Calculated properties

| Compound | System | Functional | Remark | Result |
|---|---|---|---|---|
| SiO2 on Si(001) under 1.5% biaxial compression | Si dangling bond (backed by three Si, a model of the Pb1 centre) near the interface, 1.0 Å from interface 1 on the Si side | HSE06 | one site in one model; shallow levels aren't counted | equilibrium charge state at E$_{F}$ = E$_{VBM}$ of Si 1 e; stable charge state at the Si CBM 0.00 e |
| ZB indium monophosphide | Si$_\text{P}$ | r2SCAN+rVV10 with HSE06 band edges | a further charge may be stable; this method missed its lab check | highest stable charge state 0.00 e; lowest stable charge state -1 e |
| orthorhombic Pca2₁ Hf$_{0.5}$Zr$_{0.5}$O$_{2}$ | film orientation (111), biaxial strain 0%, alloy model: one Hf$_{16}$Zr$_{16}$O$_{64}$ SQS, domain state: single, tensor axes: 1 = long axis, 3 = P direction from the fluorite reference | PBEsol | not checked against measurements | piezoelectric tensor element e33 -1.44 C/m2; piezoelectric tensor element e31 -1.54 C/m2; piezoelectric tensor element e32 -1.58 C/m2; piezoelectric tensor element e15 -0.24 C/m2; piezoelectric tensor element e24 0.73 C/m2 |
| isolated Mo adatom on Ru(0001) whose top layer contains Bi at a fraction of 1/4 | - | r2SCAN+rVV10 | this method missed its lab check on metal adatoms; the adatom is metastable, as it's lower once it enters or rearranges the surface; the program warned about an electronic state; the slab's magnetism may be an artefact; the clean slab's structure differs between functionals; the added element's arrangement is assumed | E$_{ad}$, free-atom reference (negative for exothermic adsorption) -4.363 eV |
| reaction cyclo[CH(Si)CHCHCHCH]* → (Cp)* + Si* on Si-terminated C54-TiSi2(111) | - | RPBE//rev-vdW-DF2 | not checked against measurements; the surface itself rearranges | reaction energy relative to isolated adsorbed species, without coadsorbate interactions -0.31 eV |
| a-InGaZnO$_{4}$ cooled at a rate of 3 × 10¹² K/s | Ga atom (bonded to 4 O; 3.90 Å from the defect) at interstitial H (charge -1; as a hydroxyl; nearest metals Zn at 2.5 Å, Zn at 2.6 Å, Ga at 2.7 Å, Zn at 2.8 Å and Ga at 3.2 Å) | LAK on r2SCAN geometries | such values missed their lab check; a learned potential made the glass; metals trap two of the electrons, and in HSE06 such forms are almost never as stable as charge +1; includes a lasting rearrangement of the glass | ⁷¹Ga C_Q 16.2 MHz |
| amorphous HfO$_{2}$ with 6.7 OH/nm² | reaction O-[C3H9Si]* + Hf(NMe2)4 → O-Hf(NMe2)3* + [C3H9Si]NMe2 (Hf(NMe2)4 = tetrakis(dimethylamido)hafnium) at a full inhibitor layer of chlorotrimethylsilane (bound by SiMe3Cl + H* → SiC3H9* + HCl; 2.5 per nm²), in-plane cell area 1.19 nm² | HSE06-D3(BJ)//r2SCAN+rVV10 | not checked against measurements; an unconfirmed saddle; one patch of a glass that a learned potential made; other bonds change too | saddle-point energy relative to the isolated reactants 0.89 eV; transition-state energy relative to the adsorbed state 1.92 eV |
| Al(CH$_{3}$)$_{2}$(ads) on RhAl(110) with Al/Rh termination | - | r2SCAN+rVV10//rev-vdW-DF2 | the same calculation in rev-vdW-DF2 missed its lab check | reaction energy of formation from solid aluminum, gaseous CH$_{4}$ and gaseous H$_{2}$ -0.23 eV |